First-principles data

Formula; System; Functional; Remark; Energy referenced to the polar Pca21 film [meV per formula unit]
HfO2 with the monoclinic P21/c structure, Sc acceptors on 6.25% of the cation sublattice, O-site vacancies (1.56%) providing charge compensation; in-plane cell vectors of the polar phase's (111) plane scaled by -3% biaxial strain, own orientation of lowest energy, one special quasi-random Hf30Sc2O63 cell; r²SCAN+rVV10; "not checked against measurements; the monoclinic phase is strongly distorted"; -12.3
polar Pca2₁ Hf0.5Zr0.5O2 containing Ba on 6.25% of cation sites together with compensating O-site vacancies on 3.12% of O sites; in-plane cell vectors of the polar phase's (111) plane scaled by +2% biaxial strain, own orientation of lowest energy, one special quasi-random Hf15Zr15Ba2O62 cell; HSE06 on r²SCAN+rVV10 geometries; "not checked against measurements; the polar phase is strongly distorted; the best-oriented polar phase is strongly distorted"; 0.0
polar orthorhombic (Pca21) ZrO2 with Sn on 6.25% of the cation sites; in-plane cell vectors of the polar phase's (111) plane scaled by -2% biaxial strain, own orientation of lowest energy, one special quasi-random Zr30Sn2O64 cell; r²SCAN+rVV10; not checked against measurements; -0.4
tetragonal (P42/nmc) ZrO2 with Mg on 6.25% of the cation sites and compensating vacancies on 3.12% of the O sites; clamped to the polar phase's (001) plane at 0% biaxial strain, in its own lowest orientation, one quasi-random Zr30Mg2O62 cell; DFT (PBEsol); "the same calculation in r2SCAN+rVV10 missed its lab check; the polar phase is strongly distorted"; -7.5
antipolar orthorhombic (Pbca) ZrO2 doped with 6.25 cat.% Ga, charge-compensated by oxygen vacancies on 1.56% of the O sites; in-plane cell vectors of the polar phase's (001) plane scaled by -3% biaxial strain, own orientation of lowest energy, one special quasi-random Zr30Ga2O63 cell; r2SCAN meta-GGA; not checked against measurements; -56.4
antipolar orthorhombic (Pbca) Hf0.5Zr0.5O2 doped with 6.25 cat.% Mg, charge-compensated by oxygen vacancies on 3.12% of the O sites; in-plane cell vectors of the polar phase's (111) plane scaled by -2% biaxial strain, own orientation of lowest energy, one special quasi-random Hf15Zr15Mg2O62 cell; DFT-LDA; not checked against measurements; -17.3
Hf0.5Zr0.5O2 in the tetragonal P42/nmc structure with Sr replacing 3.12% of the cations, charge-balanced by vacancies on 1.56% of the O sites; in-plane cell vectors of the polar phase's (001) plane scaled by -1% biaxial strain, own orientation of lowest energy, one special quasi-random Zr16Hf15SrO63 cell; r²SCAN+rVV10; this method missed its lab check; 41.8
Hf0.5Zr0.5O2 with the monoclinic P21/c structure, Al acceptors on 12.5% of the cation sublattice, O-site vacancies (3.12%) providing charge compensation; in-plane cell vectors of the polar phase's (001) plane scaled by 0% biaxial strain, own orientation of lowest energy, one special quasi-random Hf14Zr14Al4O62 cell; DFT (PBEsol); "not checked against measurements; a more distorted form of the stress-free polar phase is lower"; -66.0
polar Pca2₁ HfO2 containing Y on 6.25% of cation sites together with compensating O-site vacancies on 1.56% of O sites; in-plane cell vectors of the polar phase's (001) plane scaled by 0% biaxial strain, own orientation of lowest energy, one special quasi-random Hf30Y2O63 cell; r²SCAN+rVV10; not checked against measurements; 0.0
polar Pca2₁ Hf0.5Zr0.5O2 containing Ca on 6.25% of cation sites together with compensating O-site vacancies on 3.12% of O sites; in-plane cell vectors of the polar phase's (001) plane scaled by -2% biaxial strain, own orientation of lowest energy, one special quasi-random Hf15Zr15Ca2O62 cell; DFT (PBEsol); not checked against measurements; -23.7
HfO2 in the tetragonal P42/nmc phase with 6.25% lanthanum and 6.25% niobium substitution on the cation sublattice; in-plane cell vectors of the polar phase's (001) plane scaled by 0% biaxial strain, own orientation of lowest energy, one special quasi-random Hf28La2Nb2O64 cell; HSE06 on r²SCAN+rVV10 geometries; "the same calculation in r2SCAN+rVV10 missed its lab check; the tetragonal cell is distorted, and is tetragonal only on average"; 34.5
HfO2 with the monoclinic P21/c structure, Ba acceptors on 6.25% of the cation sublattice, O-site vacancies (3.12%) providing charge compensation; in-plane cell vectors of the polar phase's (001) plane scaled by +2% biaxial strain, own orientation of lowest energy, one special quasi-random Hf30Ba2O62 cell; r2SCAN meta-GGA; "not checked against measurements; the monoclinic phase is strongly distorted"; -44.6
polar orthorhombic (Pca21) ZrO2; clamped to the polar phase's (101) plane at -3% biaxial strain, in its own lowest orientation; r²SCAN+rVV10; not checked against measurements; 0.0
Hf0.5Zr0.5O2 in the tetragonal P42/nmc structure with Ga replacing 12.5% of the cations, charge-balanced by vacancies on 3.12% of the O sites; in-plane cell vectors of the polar phase's (001) plane scaled by -2% biaxial strain, own orientation of lowest energy, one special quasi-random Hf14Zr14Ga4O62 cell; DFT (PBEsol); "the same calculation in r2SCAN+rVV10 missed its lab check; the tetragonal cell is distorted, and is tetragonal only on average"; -40.9
polar Pca2₁ HfO2 containing Er on 6.25% of cation sites together with compensating O-site vacancies on 1.56% of O sites; in-plane cell vectors of the polar phase's (001) plane scaled by +2% biaxial strain, own orientation of lowest energy, one special quasi-random Hf30Er2O63 cell; r2SCAN meta-GGA; not checked against measurements; -15.6
monoclinic P21/c HfO2 doped with 6.25% Sn on the cation sites; in-plane cell vectors of the polar phase's (001) plane scaled by -2% biaxial strain, own orientation of lowest energy, one special quasi-random Hf30Sn2O64 cell; DFT (PBEsol); not checked against measurements; -47.5